Simulation summary

Calculations on a two-dimensional (2D) nanosheet of WS$_2$ (+0.75% in-plane biaxial strain) with GFN1-xTB (tight binding) yield an E$_{strained}$ − E$_{unstrained}$ of 1.439 meV per atom and an average in-plane stress (tensile positive) of 1.021 N/m.